We ran r2SCAN+rVV10 shifted to the HSE06 gap on Ba2AgAlS4 (P21/c) and found that its refractive index at long wavelengths is 2.24, its electronic permittivity is 5.03, its refractive index at 589 nm is 2.34, its birefringence at long wavelengths is 0.087, its birefringence at 589 nm is 0.103 and its Abbe number is 18.